Within LDA, a neutral oxygen interstitial (O(i)) in YScIn2N4 (yttrium scandium indium nitride) (#65) (32-atom cell, from the pure elements) (remark: doubtful: it includes the strain energy of another functional's geometry) is found to have a defect formation enthalpy ΔH_f of -0.65 eV. A neutral hydrogen interstitial (H(i)) in Hf6O (hafnium oxide) (#148) (28-atom cell, O-rich) was studied in SevenNet-0 (machine-learned potential), where its defect formation enthalpy ΔH_f equals -0.55 eV. A hafnium-on-lead substitution (Hf(Pb)) in tetragonal lead titanate (1 in 8) was studied in WC (remark: doubtful: it includes the strain energy of another functional's geometry), where its substitution energy equals -2.80 eV. Within HSE06, Mn4InCo7Si4 (manganese indium cobalt silicide) (#227) (far pair) is found to have a D(E) averaged from about 0.4 eV below to about 0.4 eV above E_F of 0.193 states/eV per atom, a spin polarisation of the electronic states near the Fermi level of 28.23 %, a total spin moment per cell of 46.41 μ_B and a maximum site-projected spin moment of 3.732 μ_B. The (10-10) surface of U2Co3Si (P63/mmc) (4.4 Å film) was studied in PBEsol (remark: doubtful), where its D(E) averaged from about 0.2 eV below to about 0.2 eV above E_F equals 1.823 states/eV per atom, its spin polarisation of the electronic states near the Fermi level equals 43.39 % and its maximum site-projected spin moment equals 1.680 μ_B. A neutral missing gallium atom (v(Ga)) (next to 1 Fe, 9 Ga and 1 Mn) in intermetallic MnFeGa12 (#38) (28-atom cell) was studied in PBEsol (remark: doubtful: a label or description may not fit the structure that was computed), where its D(E) averaged from about 0.4 eV below to about 0.4 eV above E_F equals 0.388 states/eV per atom. A platinum-on-gold substitution (Pt(Au)) (site 2 of 2) in Au3O4 (gold oxide) (#14) (1 in 12) was studied in SCAN+rVV10 (remark: doubtful: it includes the strain energy of another functional's geometry), where its substitution energy equals -0.96 eV. Rb4CuSi2O7 (P-1) was studied in DD-RSH-CAM, where its calculated widest gap in the density of states around E_F equals 6.827 eV, its calculated energy gap between occupied and unoccupied states equals 6.827 eV and its maximum site-projected spin moment equals 0.837 μ_B.